{"formula": "Ta2WS5Se", "sg": "No. 8", "case": "nanosheet, 2 layers thick", "xc": "r2SCAN+rVV10", "cleavage energy [J/m2]": 0.40}
{"formula": "ZrSnSSe3", "sg": "No. 6", "case": "nanosheet, 1L nanosheet", "xc": "SevenNet-0+D3(BJ) (machine-learned potential)", "cleavage energy [J/m2]": 0.35}
{"formula": "hafnium selenide HfSe2", "sg": "No. 166", "case": "nanosheet, 1L nanosheet", "xc": "r2SCAN+D3(BJ)", "cleavage energy [J/m2]": 0.31}
{"formula": "lanthanum platinum iodide LaPtI", "sg": "No. 164", "case": "nanosheet, 2 layers thick", "xc": "r2SCAN+D3(BJ)", "cleavage energy [J/m2]": 0.25}
{"formula": "niobium tin platinum sulfide NbSn2PtS8", "sg": "No. 10", "case": "nanosheet, 2 layers thick", "xc": "rVV10", "cleavage energy [J/m2]": 0.36}
{"formula": "tungsten molybdenum sulfide WMoS4", "sg": "No. 8", "case": "nanosheet, 1L nanosheet", "xc": "r2SCAN+D3(BJ)", "cleavage energy [J/m2]": 0.45}
{"formula": "ZrTi2Sn2S10", "sg": "C2/m", "case": "sheet, 2 layers", "xc": "r2SCAN+D3(BJ)", "cleavage energy [J/m2]": 0.35}
{"formula": "Ta2AgF12", "sg": "P-1", "case": "sheet, 1 layer", "xc": "r2SCAN+D3(BJ)", "cleavage energy [J/m2]": 0.22}
{"formula": "BiSb2Te4", "sg": "R-3m", "case": "sheet, 2 layers", "xc": "LDA", "remark": "doubtful: differences from other cells or methods may come from unequal k-meshes, smearings or other settings", "cleavage energy [J/m2]": 0.39}
{"formula": "Sn2PtS6", "sg": "C2/m", "case": "sheet, 2 layers", "xc": "rev-vdW-DF2", "cleavage energy [J/m2]": 0.32}
{"formula": "HfSn2S2Se4", "sg": "C2/m", "case": "sheet, 2 layers", "xc": "rVV10", "cleavage energy [J/m2]": 0.37}